We ran r2SCAN meta-GGA on In₃La₂YGa₃ [#38] and found that its average distance d_avg from La to the 11 nearest atoms is 3.361 Å. We ran r2SCAN meta-GGA on LaLu₂NiAl₃Ge₂ [#38] and found that its average distance d_avg from La to the 11 nearest atoms is 3.164 Å. We ran DFT (PBEsol) on CaLa₂Ni₄Ga₂ [#12] and found that its average distance d_avg from La to the 11 nearest atoms is 3.111 Å.